Simulation summary

* Ba2Au3Ga4Al [P-4m2]: DFT-r2SCAN 5p orbital population per Ba atom (occupied states) 5.9, DOS-weighted average of E − EF over occupied Ba 5p states -13.38 eV, 5d orbital population per Au atom (occupied states) 9.6, DOS-weighted average of E − EF over occupied Au 5d states -4.91 eV, 4s orbital population per Ga atom (occupied states) 1.4, DOS-weighted average of E − EF over occupied Ga 4s states -6.10 eV
* CaMoNiP2 [#119]: DFT-r2SCAN mean Ca Bader volume 13.9 Å³, mean Mo Bader volume 15.6 Å³, mean Ni Bader volume 12.8 Å³, mean P Bader volume 21.8 Å³
* Sc2HfAl9 [#123]: DFT-r2SCAN elastic stiffness C11 202 GPa, elastic stiffness C12 48.1 GPa, elastic stiffness C13 49.9 GPa, elastic stiffness C33 202 GPa, elastic stiffness C44 77.5 GPa, elastic stiffness C66 76.3 GPa
* Pt9InAl2 [#123]: DFT-r2SCAN 5d orbital population per Pt atom (occupied states) 9.0, DOS-weighted average of E − EF over occupied Pt 5d states -3.45 eV, 5s orbital population per In atom (occupied states) 1.2, DOS-weighted average of E − EF over occupied In 5s states -6.20 eV, 5p orbital population per In atom (occupied states) 2.1, DOS-weighted average of E − EF over occupied In 5p states -4.73 eV
* Na2Pd(SeO4)2 [P-1]: DFT-r2SCAN electron mass 14° off the a-axis 3.4 m_0, electron effective mass at 17° from the normal to the ac plane 11 m_0
* ScRh3Ga2 [#65]: DFT-r2SCAN K0 188 GPa
* Ca4InSi3 [#25]: DFT-r2SCAN worst-axis resistivity scaling figure of merit ρ0 × λ 642 ×10⁻¹⁶ Ω m²
* InTa2S6 [#164]: DFT-r2SCAN mean net atomic charge of In from Bader analysis 1.34 e, mean net atomic charge of Ta from Bader analysis 2.18 e, mean net atomic charge of S from Bader analysis -0.95 e
* Cs2SeS2 [Cmc21]: r2SCAN+rVV10 electron effective mass me* along the a direction 0.34 m_0, effective electron mass in the c direction 0.58 m_0, me*[010] 4.1 m_0
* Y2TaPt3Si4 [#115]: DFT-r2SCAN formation enthalpy -1.02 eV atom⁻¹
* NbPd9Sb2 [#123]: DFT-r2SCAN mean net atomic charge of Nb from Bader analysis 1.54 e, mean net atomic charge of Pd from Bader analysis -0.28 e, mean net atomic charge of Sb from Bader analysis 0.51 e
* Rb3Sc(BO3)2 [#164]: DFT-r2SCAN 2p orbital population per O atom (occupied states) 5.1, mean energy of the filled oxygen 2p states measured from the valence band edge -2.69 eV